{"formula": "Rb4PoO5", "sg": "P-1", "xc": "DFT-r2SCAN", "field gradient Vzz (Po) [×10²¹ V/m²]": -19.8, "field gradient's asymmetry (Po)": 0.81}
{"formula": "Ir2GeSb", "sg": "Pmc2_1", "xc": "DFT-r2SCAN", "formation energy [eV per atom]": -0.29}
{"formula": "Al10Fe2Sc", "sg": "Cmcm", "xc": "DFT-r2SCAN", "states at the Fermi level per eV per atom of its element (Sc 3d)": 0.52, "states at the Fermi level per eV per atom of its element (Fe 3d)": 0.61, "states at the Fermi level per eV per atom of its element (Al 3p)": 0.16}
{"formula": "Sn2YLa3", "sg": "Ibam", "xc": "DFT-r2SCAN", "states at Fermi level with spin-orbit coupling [per eV per atom]": 0.69}
{"formula": "MnFrAs", "sg": "P4/nmm", "xc": "r2SCAN+rVV10", "field gradient Vzz (As) [×10²¹ V/m²]": -0.30, "field gradient's asymmetry (As)": 0.00, "quadrupole coupling size (As) [MHz]": 2.25, "highest NQR line (As) [MHz]": 1.13}
{"formula": "Sr(ClO4)2·9H2O", "sg": "Cmcm", "xc": "DFT-HSE06", "calculated band gap [eV]": 7.52}
{"formula": "In2TiZr", "sg": "P4/mmm", "xc": "DFT-r2SCAN", "states at the Fermi level per eV per atom of its element (Zr 4d)": 1.01, "states at the Fermi level per eV per atom of its element (Ti 3d)": 0.99, "states at the Fermi level per eV per atom of its element (In 5s)": 0.016, "states at the Fermi level per eV per atom of its element (In 5p)": 0.15}
{"formula": "SnSrBaGe", "sg": "Amm2", "xc": "DFT-r2SCAN", "unscreened plasma energy of free electrons [eV]": 2.26, "least unscreened plasma energy over polarisations [eV]": 1.44, "lowest plasmon [eV]": 10.88, "sunlight absorbed by an opaque piece [%]": 61, "daylight through a 10 nm film [%]": 30, "width of hyperbolic range [eV]": 0.00}
{"formula": "AuCu3-type YSn3", "sg": "Pm-3m", "case": "119Sn Mössbauer spectrum", "xc": "DFT-r2SCAN", "isomer shift against CaSnO3 or SnO2 (Sn) [mm/s]": 2.48, "quadrupole splitting (Sn) [mm/s]": -1.31, "field gradient Vzz (Sn) [×10²¹ V/m²]": 15.8, "field gradient's asymmetry (Sn)": 0.00}
{"formula": "C12H9NO3S2", "sg": "P-1", "xc": "r2SCAN+rVV10", "volume [Å³ per atom]": 10.2}
{"formula": "SnAu2Rb2", "sg": "C2/c", "xc": "DFT-r2SCAN", "resistivity times mean free path along worst axis [×10⁻¹⁶ Ω m²]": 68.2}
{"formula": "Hf4MoIn3", "sg": "P4/mmm", "xc": "DFT-r2SCAN", "electrons per atom (filled shells, Hf 5d)": 3.0, "band centre from the Fermi level (filled shells, Hf 5d) [eV]": -2.05, "electrons per atom (filled shells, Mo 4d)": 5.4, "band centre from the Fermi level (filled shells, Mo 4d) [eV]": -1.93, "electrons per atom (filled shells, In 5s)": 1.1, "band centre from the Fermi level (filled shells, In 5s) [eV]": -6.44}
{"formula": "YSc2Mg", "sg": "P4mm", "xc": "DFT-r2SCAN", "mean Bader charge (Y) [e]": 0.71, "mean Bader charge (Mg) [e]": -0.73}
{"formula": "YGd2N3", "sg": "P-3m1", "xc": "DFT-r2SCAN", "nearest neighbours (Y–N) [Å]": 2.46, "nearest neighbours (Gd–N) [Å]": 2.48}
{"formula": "Al2Ga2CaSr", "sg": "P-3m1", "xc": "DFT-r2SCAN", "field gradient Vzz (Sr) [×10²¹ V/m²]": -0.62, "field gradient's asymmetry (Sr)": 0.00, "quadrupole coupling size (Sr) [MHz]": 4.54, "highest NQR line (Sr) [MHz]": 0.757, "field gradient Vzz (Ca) [×10²¹ V/m²]": 0.00, "field gradient Vzz (Ga) [×10²¹ V/m²]": 6.59}
{"formula": "AgCuAs2Se4", "sg": "Fmm2", "xc": "r2SCAN+rVV10", "field gradient Vzz (Ag) [×10²¹ V/m²]": 4.14, "field gradient's asymmetry (Ag)": 0.50, "field gradient Vzz (Cu) [×10²¹ V/m²]": -1.58, "field gradient's asymmetry (Cu)": 0.29, "quadrupole coupling size (Cu) [MHz]": 8.41, "highest NQR line (Cu) [MHz]": 4.26}
{"formula": "AlGaAgMg2", "sg": "P2_1/m", "xc": "DFT-r2SCAN", "field gradient Vzz (Al) [×10²¹ V/m²]": -0.94, "field gradient's asymmetry (Al)": 0.13, "quadrupole coupling size (Al) [MHz]": 3.32, "highest NQR line (Al) [MHz]": 0.993}
{"formula": "K2Sm2NpSe6", "sg": "C2/m", "xc": "r2SCAN+rVV10 shifted to the HSE06 gap", "refractive index at long wavelengths": 2.26, "electronic permittivity": 5.11, "refractive index at 589 nm": 2.42, "birefringence at long wavelengths": 0.204, "birefringence at 589 nm": 0.288, "onset of direct absorption at 1 per μm [eV]": 2.65}
{"formula": "ThSO7Te", "sg": "P2_1/c", "xc": "r2SCAN+rVV10", "electron mass (at 9° from [10−1]) [m_e]": 4.5, "electron mass (along b) [m_e]": 4.9, "electron mass (at 8° from [101]) [m_e]": 23}
{"formula": "Lu5Gd3O12", "sg": "P1", "xc": "DFT-r2SCAN", "shear modulus [GPa]": 67.2, "Young's modulus [GPa]": 176, "Poisson ratio": 0.31, "density [g/cm³]": 8.76, "hydrostatic bulk modulus [GPa]": 154, "universal anisotropy index": 0.09}
{"formula": "Pu2LaF11", "sg": "Ibam", "xc": "r2SCAN+U", "electrons per atom (filled shells, La 5d)": 0.8, "band centre from the valence band top (filled shells, La 5d) [eV]": -3.31, "electrons per atom (filled shells, La 4f)": 0.2, "band centre from the valence band top (filled shells, La 4f) [eV]": -2.59, "electrons per atom (filled shells, Pu 6d)": 1.1, "band centre from the valence band top (filled shells, Pu 6d) [eV]": -3.46}
{"formula": "Ni4SrGe4", "sg": "I4/m", "xc": "DFT-r2SCAN", "resistivity times mean free path along worst axis [×10⁻¹⁶ Ω m²]": 59.3}
{"formula": "LaAuZn2Ge", "sg": "Imm2", "xc": "DFT-r2SCAN", "colour CIELAB (L*)": 77, "colour CIELAB (a*)": -1, "colour CIELAB (b*)": -1, "colour CIELAB (C*)": 1}
{"formula": "Cu3Sr2O4Br2", "sg": "I4/mmm", "xc": "DFT-r2SCAN", "effective density of valence states at 300 K [per cm³]": 7.2e+19, "distance to the next valence band of its spin [eV]": 0.94, "distance to the valence top of the other spin [eV]": 0.52}